HSE06@PBE predicts that SrGaGeH in P3m1 (ε_biax = +1.5% in the (0001) plane, all other strains zero) has a calculated E_g of 0.84 eV.